Simulation summary

lithium silver lutetium selenide (Li3AgLu4Se8) (P-3m1) by HSE06 -> theoretical smallest direct gap 2.034 eV
rhombohedral KNbO3 (R3m), +0.75% shear strain between [11-20] and [1-100] by HSE06 -> theoretical smallest direct gap 4.895 eV, energy relative to the unstrained cell 0.200 meV/atom, shear stress 0.661 GPa
Cd6 S2 Se1 Te3 (P3m1), uniaxial [0001] strain of +1% by HSE06 -> theoretical smallest direct gap 0.914 eV, energy relative to the unstrained cell 0.492 meV/atom, uniaxial stress, positive in tension 0.609 GPa
carbon dioxide (CO2) (Pnma), pressure: 1.5 GPa by DD-RSH-CAM -> theoretical smallest direct gap 12.23 eV
Cd5 Pb1 S3 Se3 (P3m1) by rev-vdW-DF2 -> theoretical smallest direct gap 0.791 eV
mercury gallium chloride (HgGaCl4) (P-1), +2.4% axial strain along [100] at fixed cross-section by SCAN+rVV10 -> theoretical smallest direct gap 3.284 eV
Al5 Bi1 P2 Sb2 (R3m) by HSE06 -> theoretical smallest direct gap 0.628 eV
Ag2O3 (Fdd2), +3.38% shear strain between [010] and [001] by M06-2X -> theoretical smallest direct gap 5.199 eV